DFT results

At the r2SCAN+D3(BJ)-ATM level, Ca6S3SeTe2 in C2, No. 5 (remark: doubtful) shows a CBM effective mass of 0.40 m₀.

According to r2SCAN, Cd4SSe2Te in R3m, No. 160 has a CBM effective mass of 0.09 m₀.

At the PBEsol level, CaCdO2 in Pnma, No. 62 shows a CBM effective mass of 0.26 m₀.

At the TASK level, Cs2HgSe4Si in I-42m, No. 121 shows a CBM effective mass of 1.08 m₀.

At the r2SCAN level, K2Li4PSb in Pmm2 shows a CBM effective mass of 0.31 m₀.

At the HSE06 level, Cd5PbSe6 in C2/m, No. 12 shows a CBM effective mass of 0.22 m₀.

At the AM05 level, Ca2HfOS3 in Immm shows a CBM effective mass of 0.43 m₀.

At the r2SCAN level, GaIrMgTi in F-43m, No. 216 (remark: doubtful) shows a CBM effective mass of 1.33 m₀.

At the HISS level, Ga5NAs4 in I-4 shows a CBM effective mass of 0.09 m₀.

At the OFR2 level, H4I2MgO2 in C2/m, No. 12 shows a CBM effective mass of 0.33 m₀.

According to LDA, Al2Se5 in I4/m, No. 87 has a CBM effective mass of 0.56 m₀.

According to r2SCAN, AgAsBa2 in Fm-3m, No. 225 has a CBM effective mass of 0.15 m₀.

According to PBEsol, BiCa4ITe2 in I4/mmm, No. 139 (remark: doubtful) has a CBM effective mass of 0.32 m₀.

According to r2SCAN, Br6ScSnTl in P312, No. 149 has a CBM effective mass of 2.99 m₀.

At the PBEsol level, CsGaMg2Se4 in I-42m, No. 121 shows a CBM effective mass of 0.16 m₀.

At the HISS+SOC level, BaO8Se2Sr in R-3, No. 148 shows a CBM effective mass of 0.49 m₀.